{"formula": "TaIrRhZn", "sg": "I-4m2", "case": "+0.75% strain applied along the [001] axis", "xc": "PBEsol+DMFT", "largest lasting magnetic moment of any d shell in the paramagnetic regime [Bohr magnetons]": 0.022, "maximum short-time (τ = 0) d-shell moment [Bohr magnetons]": 1.188, "quasiparticle mass renormalisation": 1.029}
{"formula": "MoSi2-type Ti2Pd", "xc": "PBEsol+DMFT", "largest lasting magnetic moment of any d shell in the paramagnetic regime [Bohr magnetons]": 0.112, "maximum short-time (τ = 0) d-shell moment [Bohr magnetons]": 1.665, "quasiparticle mass renormalisation": 1.175}
{"formula": "ordered WSe1.25Te0.75", "sg": "P3m1", "xc": "rVV10", "remark": "without LO-TO splitting", "maximum zone-center phonon frequency (no LO-TO splitting) [cm⁻¹]": 280}
{"formula": "manganese metasilicate (MnSiO3)", "sg": "Pmma", "case": "in the unit cell of CuSiO3", "xc": "r2SCAN meta-GGA", "net spin moment [μ_B/atom]": 1.00}